Computed values

Compound & Space group & Method & ε$_{∞}$ (r2SCAN) \\
\hline
Ca3WO6 & P21/c & r2SCAN, on the structure from r2SCANh & 4.03 \\